{"compound": "amorphous InGaZnO4 with 6.9 OH per nm²", "system": "Ga atom (in C2H5Ga; bonded to C, and to 3 O of the surface) of the adsorbed product of the step O-H* + O-GaEt2* → (O)2GaEt* + C2H6 (earlier: GaEt3 binds at O-H and loses Et as C2H6), coverage 0.86 per nm²", "method": "r2SCAN ΔSCF on r2SCAN+rVV10 geometries", "remark": "its lab check passed, but had no case like this; one small patch, and a learned potential made the glass; the surface is metastable, as it has a lower form; its calibration, in a metal, may not carry over; the product may have lower forms", "core-level Ga 2p3/2 binding energy (from the vacuum level of the adsorbate-free surface, calibrated to one measured line) [eV]": 1122.10}
{"compound": "GeAsSe", "space_group": "Pnna", "system": "interstitial Ru", "method": "DD-RSH-CAM", "remark": "a lower state may be missing; the guest may have taken a host atom's site; less sure for a partly filled d or f shell; a charge may not be stable; this method missed its lab check", "transition level below conduction band (-2/-3) [eV]": 0.07}